First-principles data

- amorphous SiO2 with 4.1 OH/nm², reaction O-H* + Ru(EtCp)(dmpd) → O-Ru(EtCp)* + Hdmpd (Ru(EtCp)(dmpd) = (2,4-dimethylpentadienyl)(ethylcyclopentadienyl)ruthenium) at a full inhibitor layer of trimethoxy(propyl)silane (bound by Si(nPr)(OMe)3 + H* → SiC5H13O2* + CH4O; 2.8 per nm²), A = 1.45 nm², P = 10 Pa: transition-state theory on rev-vdW-DF2//r²SCAN+rVV10 (remark: not checked against measurements; from a constrained structure, not a true saddle; one patch of a glass that a learned potential made; the slab has a lower form; with estimated vibrations) Arrhenius activation energy of the reaction from the adsorbed state (250 °C) 4.22 eV, log10 of the rate constant of the reaction from the adsorbed state in s⁻¹ (250 °C) -27.3, log10 of the reaction probability per collision (250 °C) -41.5